DFT results

Formula; Space group; Functional; Remark; Density of states within about 0.2 eV of the Fermi level [states/eV per atom]
La₃ScPt₄; P4/mmm; DFT (r2SCAN); doubtful; 0.672
CaCd; Fd3̄m; hybrid DFT (HSE06); -; 0.139